amorphous In-Ga oxide (In:Ga = 1:5), Ga atom (bonded to 5 O; to 6 O without the defect; 2.85 Å from the defect) at an O vacancy holding two H (charge +2; as one H on metal and a hydroxyl; the missing O was bonded to 1 In and 2 Ga; nearest metals Ga at 1.8 Å, Ga at 1.9 Å, In at 2.3 Å, Ga at 3.1 Å and Ga at 3.3 Å); LAK on r²SCAN geometries (remark: such values missed their lab check; a learned potential made the glass); C_Q (e²qQ/h) of ⁷¹Ga 30.9 MHz
amorphous Ga-Zn oxide (Ga:Zn = 2:1), Ga atom (bonded to 4 O; 3.28 Å from the defect) at an O vacancy holding one H (charge +1; as H on metal; the missing O was bonded to 2 Ga and 2 Zn; nearest metals Ga at 1.7 Å, Ga at 2.2 Å, Zn at 2.5 Å, Zn at 2.5 Å and Zn at 2.9 Å); r2SCAN (remark: such values missed their lab check; a learned potential made the glass; the sign means little, as η is near 1); C_Q (e²qQ/h) of ⁷¹Ga -11.6 MHz; quadrupolar asymmetry 0.97
amorphous GaZnO_x (Ga/Zn = 1/1), Ga atom (bonded to 4 O; 2.36 Å from the defect) at an O vacancy holding two H (charge +2; as one H on metal and a hydroxyl; the missing O was bonded to 2 Ga and 1 Zn; nearest metals Zn at 1.7 Å, Ga at 1.8 Å, Ga at 3.0 Å, Ga at 3.1 Å and Ga at 3.6 Å); LAK on r²SCAN geometries (remark: such values missed their lab check; a learned potential made the glass; includes a lasting rearrangement of the glass); C_Q (e²qQ/h) of ⁷¹Ga 18.1 MHz
Ga$_{2}$O$_{3}$ in the amorphous state, Ga atom (bonded to 4 O; 3.46 Å from the defect) at an O vacancy with one H 3.0 Å away (charge -1; as H on metal; the missing O was bonded to 3 Ga; the metals nearest to the vacant site are Ga at 1.5 Å, Ga at 1.8 Å, Ga at 2.3 Å, Ga at 3.2 Å and Ga at 3.5 Å); r2SCAN (remark: such values missed their lab check; a learned potential made the glass; metals trap two of the electrons); C_Q (e²qQ/h) of ⁷¹Ga 19.7 MHz; quadrupolar asymmetry 0.65
amorphous Ga-Zn oxide (Ga:Zn = 5:1), Ga atom (bonded to 4 O; 2.41 Å from the defect) at interstitial H (charge +1; as a hydroxyl; nearest metals Ga at 2.4 Å, Ga at 2.5 Å, Ga at 2.9 Å, Ga at 3.1 Å and Zn at 3.3 Å); HSE06 on r²SCAN geometries (remark: such values missed their lab check; a learned potential made the glass); C_Q (e²qQ/h) of ⁷¹Ga -21.8 MHz
amorphous InGaO_x (In/Ga = 1/2), Ga atom (bonded to 5 O; 3.49 Å from the defect) at an O vacancy (charge +2; the missing O was bonded to 1 In and 2 Ga; nearest metals Ga at 2.1 Å, Ga at 2.4 Å, Ga at 2.8 Å, In at 3.2 Å and Ga at 3.4 Å); r2SCAN (remark: such values missed their lab check; a learned potential made the glass; includes a lasting rearrangement of the glass); C_Q (e²qQ/h) of ⁷¹Ga 19.6 MHz; quadrupolar asymmetry 0.76
amorphous mixed oxide of indium, gallium and zinc in the atomic proportions 2:3:1, Ga atom (bonded to 4 O; 3.37 Å from the defect) at an O vacancy with one H 3.0 Å away (charge -1; as H on metal; the missing O was bonded to 2 Ga and 1 Zn; the metals nearest to the vacant site are Zn at 1.8 Å, In at 2.0 Å, In at 2.5 Å, Ga at 3.3 Å and Ga at 3.5 Å); r2SCAN (remark: such values missed their lab check; a learned potential made the glass; metals trap two of the electrons, and in HSE06 such forms are almost never as stable as charge +1; includes a lasting rearrangement of the glass); C_Q (e²qQ/h) of ⁷¹Ga 12.9 MHz; quadrupolar asymmetry 0.65